DFT results

compound	symmetry	system	method	result	experimental value
Ga6Al5ScLa3	No. 22	-	MACE-MPA-0 (machine-learned potential)	isotropic shear modulus μ (Hill approximation) 39.31 GPa; Hill-averaged Young's modulus 100.5 GPa; VRH Poisson's ratio 0.278; polycrystalline longitudinal elastic wave velocity vl 4.888 km s⁻¹; speed of sound (shear waves, polycrystal) 2.709 km s⁻¹; Debye characteristic temperature from elastic data 325.8 K	-
BiAg3Se4	No. 121	-1.2% isotropic strain within the (001) plane	vdW-DF-cx	calculated E_gap 0.00 eV	-
NiPdBa2Sb2	No. 187	-	DFT-HSE06	V/N 29.2 A^3/atom	-
AlMn4Hf3	No. 166	-	DFT-PBEsol	elastic constant C13 119.0 GPa; elastic constant C33 252.4 GPa; elastic constant C44 75.74 GPa; largest local magnetic moment (spin contribution) 1.447 Bohr magnetons; VRH Poisson's ratio 0.309; polycrystalline longitudinal elastic wave velocity vl 4.835 km s⁻¹	-
Bi2HfBaO8	No. 12	-	DFT-r2SCAN	formation enthalpy -1.91 eV per atom	-
MnWTi	No. 107	+1% isotropic strain within the (110) plane	DFT-PBEsol	average DOS within approximately ±0.2 eV of the Fermi level 0.437 states/eV per atom; average band velocity magnitude at EF 5.349 10⁵ m/s; strain energy 2.890 meV per atom; avg. in-plane stress (+ = tension) 3.495 GPa	-
ThSi2-type BaGe2	-	-	DFT-PBEsol	average DOS within approximately ±0.2 eV of the Fermi level 0.372 states/eV per atom; isotropic shear modulus μ (Hill approximation) 24.36 GPa; Hill-averaged Young's modulus 62.00 GPa; elastic constant C11 68.82 GPa; elastic constant C12 33.86 GPa; elastic constant C13 27.38 GPa	-
Ag2CuAsTe4	I-4	on the lattice of Ag2CuPTe4	DFT-r2SCAN	average DOS within approximately ±0.2 eV of the Fermi level 0.186 states/eV per atom	-
fcc Ar	Fm-3m	at 2 GPa	rMGGAC	conduction-band effective mass 0.54 m₀	Ar (solid, Fm-3m) at ambient pressure: electron mass 0.5 m_e (from Wannier series of Xe impurity, impurity exciton spectra)
Cs4ZnCdSb2H2	Pm	-	DFT-HSE06	a 7.901 angstrom; cell length b 4.681 angstrom; c-axis length 10.94 angstrom; ρ 4.163 g/cm^3; mean nearest-neighbour distance 2.597 angstrom; β (conventional cell) 109.8 degrees	-
ReWO6	-	2D form	DFT-r2SCAN	average DOS within approximately ±0.2 eV of the Fermi level 0.279 states/eV per atom	-
Mo2TaSe2Te4	No. 156	-	DFT-HSE06	calculated E_gap 0.00 eV	-
Al5Cu2NiIr2	No. 8	+1.5% isotropic strain within the (010) plane	DFT-PBEsol	V/N 14.4 A^3/atom	-
Ge4Si5C3	P3m1	+1.6% biaxial strain in the (0001) plane	DFT (LDA)	calculated E_gap 0.00 eV	-
PtMn3	No. 115	+1.5% isotropic strain within the (100) plane	DFT-r2SCAN	average DOS within approximately ±0.4 eV of the Fermi level 0.604 states/eV per atom; largest local magnetic moment (spin contribution) 3.443 Bohr magnetons	unstrained PtMn3 (phase not stated): ordered moment 3 μB (for Mn, triangular structure, neutron diffraction)
C10H10Cl2ZnN6O2	No. 2	-	r²SCAN+D3(BJ)-ATM	direction-averaged hole mass mh (harmonic mean) 1.645 m₀	-